Task: estimate the GGA-PBEsol result for ordered ZnSe0.75Te0.25 (P3m1, trigonal) (remark: without LO-TO splitting).
Answer: highest Γ-point phonon frequency 234 cm-1

Q: What does GGA-PBEsol give for a 2D form of Hf1 Sr1 Te6 (biaxially strained in plane by +2%)?
A: The average nearest-neighbor distance is 3.078 Å, the distance between the outermost atomic planes is 9.012 Å, the shortest Te–neighbor distance in the first coordination shell is 2.902 Å and the longest center-to-vertex distance in the Te coordination polyhedron is 3.760 Å.

Task: estimate the GGA-PBEsol result for Ga1 Mg3 O6 Sc1 (R3m, rhombohedral) (+1.5% shear, axes [1-100] and [0001]).
Answer: calculated Eg (direct) 2.694 eV

Task: estimate the GGA-PBE result for Cl3 Cs2 I3 Zr1 (R3m, rhombohedral).
Answer: harmonic mean of the directional hole effective masses 0.706 m_0

Task: estimate the GGA-PBEsol result for F5 Mo2 N5 Sn2 (Pm, monoclinic).
Answer: calculated Eg (direct) 0.442 eV

Task: estimate the GGA-PBE result for a 2D form of lead chloride (PbCl2).
Answer: calculated band-gap energy 3.0 eV

Q: What does MACE-MPA-0 (machine-learned potential) give for Al2 La1 O6 Y1 (R32, rhombohedral)?
A: The lowest zone-center optical phonon frequency (negative if imaginary) is -76.39 cm-1.

Task: estimate the rev-vdW-DF2 result for Pt3IrGeSi3 (Pm) (at 16 GPa).
Answer: density of states within about 0.2 eV of the Fermi energy 0.213 states/eV per atom

Q: What does AM05 give for 2H-copper gallium oxide (P63/mmc, hexagonal) (+1.6% (0001) biaxial strain, out-of-plane dimension fixed)?
A: The lowest zone-center optical phonon frequency (negative if imaginary) is 42.14 cm-1.

Q: What does r2SCAN meta-GGA give for Ge1 O8 Si2 Sn1 (Immm, orthorhombic) (+2% uniaxial deformation along [100])?
A: The longest center-to-vertex distance in the Ge coordination polyhedron is 1.985 Å and the average transverse strain is -0.612 %.

Task: estimate the GFN1-xTB (tight binding) result for SnSi3C4 (P3m1) (+2.25% biaxial strain in the (0001) plane).
Answer: atomic volume 12 A^3/atom

Q: What does GFN1-xTB (tight binding) give for fluorite-type CoSi2 (Fm-3m) (-1.5% biaxial strain in the (001) plane)?
A: The strain energy Es is 2.663 meV/atom and the average in-plane stress (tensile positive) is -2.129 GPa.

Task: estimate the LDA (VWN) result for a sheet of CuBr (remark: doubtful).
Answer: harmonic mean of the directional hole effective masses 1.396 m_0

Q: What does PET-OMAD-S+D3(BJ) (machine-learned potential) give for As1 Mg3 P1 (Cmme, orthorhombic) (-1.2% uniaxial deformation along [001])?
A: The strain energy Es is 0.907 meV/atom and the σ (uniaxial, tension positive) is -1.130 GPa.

Task: estimate the r2SCAN meta-GGA result for B2 cobalt aluminide (remark: without LO-TO splitting).
Answer: highest Γ-point phonon frequency 348 cm-1

Task: estimate the GGA-PBEsol result for Ru5Co3Al8 (Pmmm).
Answer: cell parameter a 2.930 Å, lattice parameter b 5.853 Å, c-axis length 11.69 Å, crystal density 7.441 g/cm³, average nearest-neighbor distance 2.515 Å and shortest Ru–neighbor distance in the first coordination shell 2.543 Å

Q: What does r2SCAN meta-GGA give for CuAu-ordered GaAlN2 (P-4m2)?
A: The calculated band-gap energy is 3.2 eV.

Task: estimate the GGA-PBEsol result for TaSbO5 (Pm).
Answer: me* 0.47 m_0

Q: What does DFT-LDA give for YInGa4Al2N8 (Pm) (+1.2% uniaxial strain along [100])?
A: The harmonic mean of the directional hole effective masses is 0.863 m_0.

Q: What does GGA-PBE give for Ba1 Ca1 O6 Ti2 (P4mm, tetragonal) (-2% (001) biaxial strain)?
A: The calculated Eg (direct) is 2.168 eV.

Q: What does GGA-PBEsol give for GeV7C7Sn (P3m1)?
A: The density of states within about 0.4 eV of the Fermi energy is 0.725 states/eV per atom.

As measured, unstrained Te (A8, P3121) has a = 4.456, c = 5.927 Å (298 K). As measured, unstrained Te (hexagonal-rhombohedral, metallic, P3121) has a density of 6.24 g/cm³.
Q: What does PBE+D3(BJ) give for trigonal Te (P3221) (-0.8% uniaxial strain along [11-20])?
A: The cell parameter a is 4.308 Å, the c-axis length is 5.988 Å, the crystal density is 6.638 g/cm³, the average nearest-neighbor distance is 2.917 Å, the shortest Te–neighbor distance in the first coordination shell is 2.916 Å and the longest center-to-vertex distance in the Te coordination polyhedron is 2.919 Å.

Task: estimate the DFT-LDA result for Al1 N6 Sc3 Y2 (P3m1, trigonal) (+1.5% (0001) biaxial strain).
Answer: cell parameter a 3.243 Å, c-axis length 15.45 Å, crystal density 5.001 g/cm³, average nearest-neighbor distance 2.256 Å, shortest N–neighbor distance in the first coordination shell 2.165 Å and longest center-to-vertex distance in the N coordination polyhedron 2.362 Å

Task: estimate the MACE-MPA-0 (machine-learned potential) result for Ge1 Hf1 O8 Zr2 (P-4m2, tetragonal).
Answer: atomic volume 11 A^3/atom